Calculated properties

Within GGA-PBEsol, RbInPdO3 [Imm2] (remark: doubtful) is found to have a DOS near EF (about ±0.2 eV) of 0.209 states/eV per atom. cubic LAO [Pm-3m] (+1% uniaxial strain along [001]) was studied in WC, where its strain energy per atom equals 0.933 meV per atom and its uniaxial stress σ (positive in tension) equals 2.812 GPa. Within GGA-PBE, GaAlAs2 [P3m1] is found to have an atomic volume of 24 Å³ per atom. Within GGA-PBEsol, TiBiFe2O6 [R3] is found to have a DOS near EF (about ±0.2 eV) of 0.775 states/eV per atom, a near-EF spin polarization of 18.25 % and a maximum local spin moment of 3.515 μ_B. CdZnO2 [R3m] was studied in PET-MAD-S 1.6 (machine-learned potential), where its atomic volume equals 14 Å³ per atom. TiSiC2 [P3m1] was studied in RPBE (remark: doubtful), where its electron band mass equals 1.06 m_0. SiWO4 [Cmmm] was studied in DFT-LDA, where its formation energy from the elements equals -2.7 eV/atom. copper(I) chloride [F-43m] (on the lattice of CuBr) was studied in GGA-PBE, where its computed minimum direct energy gap equals 0.283 eV. In the lab, unstrained CuCl (zincblende, F-43m) shows a band gap of 3.43 eV (direct, Gamma6-Gamma7). Within GGA-PBE, IrPt3Ni4Si8 [Pm] is found to have a formation energy from the elements of -0.6 eV/atom. greenockite (cadmium sulphide) was studied in HSE, where its computed energy gap equals 1.9 eV. In the lab, CdS (P63mc) shows a band gap of 2.4 eV (greenockite). SnGeO4 [Pmn21] was studied in GGA-PBEsol, where its atomic volume equals 11 Å³ per atom. Within DFT-LDA, Mg2AsI [R3m] (remark: doubtful) is found to have a hole eff. mass (directional harmonic avg.) of 0.275 m_0.